Crystal  System  Method  Remark  Ground-state Bader charge of O [e]  net Bader charge of the core-ionized oxygen atom, core-hole charge included [e]
α-cristobalite SiO$_2$(101) slab with single (Q3) silanols at a coverage of 4.9 nm⁻²  surface O atom (bonded to Si, and to V of the adsorbate; 0.1 Å above the adsorbate-free surface's top heavy atom) beside the adsorbed product of the step O-H* + VOCl3 → O-VCl3(OH)*, areal coverage of 0.61 per square nanometer  r2SCAN on r2SCAN+rVV10 geometries  the product may have lower forms  -1.24  -0.79